Calculated properties

OsWRe2O12 (R-3m), spin-orbit: if heavy; Ziman's formula (on r2SCAN's electron-phonon coupling, with PBEsol's spin-orbit correction); rise of the phonon-limited resistivity with temperature at 300 K: 0.509 % per K
V2ReMn (Fm-3m); r2SCAN; calculated band gap: 0.0 eV
Mo₆US₈ (#148); HSE06; calculated band gap: 1.0 eV
Bi₂GeTeO₈ (#2); r2SCAN+rVV10; calculated band gap: 3.3 eV